a pair of neutral Nb and Sb atoms in vacuum (lowest electronic state found, relative to the separate atoms) was studied in scalar-relativistic ωB97M-V (remark: not checked against measurements), where its V(r = 1.4 Å) equals 50.08 eV, its V(r = 1.5 Å) equals 33.22 eV, its V(r = 1.6 Å) equals 21.49 eV, its V(r = 1.8 Å) equals 8.162 eV, its V(r = 2 Å) equals 1.564 eV and its V(r = 2.2 Å) equals -1.204 eV.

a pair of neutral Pd and Ba atoms in vacuum (lowest electronic state found, relative to the separate atoms) was studied in scalar-relativistic r2SCAN (remark: not checked against measurements), where its V(r = 1.4 Å) equals 39.82 eV, its V(r = 1.5 Å) equals 23.98 eV, its V(r = 1.6 Å) equals 13.75 eV, its V(r = 1.8 Å) equals 2.885 eV, its V(r = 2 Å) equals -1.454 eV and its V(r = 2.2 Å) equals -3.007 eV.

a pair of neutral Li and Na atoms in vacuum (lowest electronic state found, relative to the separate atoms) was studied in scalar-relativistic Hartree-Fock (remark: not checked against measurements), where its V(r = 2 Å) equals 1.038 eV, its V(r = 2.2 Å) equals 0.567 eV and its V(r = 2.4 Å) equals 0.252 eV.

a pair of neutral Be and Si atoms in vacuum (lowest electronic state found, relative to the separate atoms) was studied in scalar-relativistic MP2 (remark: not checked against measurements), where its V(r = 0.6 Å) equals 111.3 eV, its V(r = 0.7 Å) equals 68.87 eV, its V(r = 0.8 Å) equals 45.26 eV, its V(r = 0.9 Å) equals 31.23 eV, its V(r = 1 Å) equals 22.18 eV and its V(r = 1.1 Å) equals 15.90 eV.

Within scalar-relativistic CCSD(T), an isolated pair of neutral Be and Ca atoms (lowest electronic state found, relative to the separate atoms) (remark: not checked against measurements; less sure, as one determinant describes the pair poorly) is found to have a V(r = 1.2 Å) of 14.38 eV, a V(r = 1.3 Å) of 10.83 eV, a V(r = 1.4 Å) of 8.519 eV, a V(r = 1.5 Å) of 6.910 eV, a V(r = 1.6 Å) of 5.703 eV and a V(r = 1.8 Å) of 3.985 eV.

Within scalar-relativistic Hartree-Fock, a pair of neutral Mo and Bi atoms in vacuum (lowest electronic state found, relative to the separate atoms) (remark: not checked against measurements) is found to have a V(r = 0.9 Å) of 482.0 eV, a V(r = 1 Å) of 310.0 eV and a V(r = 1.1 Å) of 206.2 eV.

Within scalar-relativistic PBE0, a pair of neutral Sr and Tl atoms in vacuum (lowest electronic state found, relative to the separate atoms) (remark: not checked against measurements; lacks spin-orbit coupling, which matters here) is found to have a V(r = 1.8 Å) of 14.03 eV, a V(r = 2 Å) of 7.076 eV, a V(r = 2.2 Å) of 3.426 eV, a V(r = 2.4 Å) of 1.505 eV, a V(r = 2.6 Å) of 0.541 eV and a V(r = 2.8 Å) of 0.072 eV.

Within scalar-relativistic MP2, a pair of neutral Ti and Fe atoms in vacuum (lowest electronic state found, relative to the separate atoms) (remark: not checked against measurements) is found to have a V(r = 0.6 Å) of 527.8 eV, a V(r = 0.7 Å) of 275.3 eV, a V(r = 0.8 Å) of 149.4 eV and a V(r = 0.9 Å) of 82.22 eV.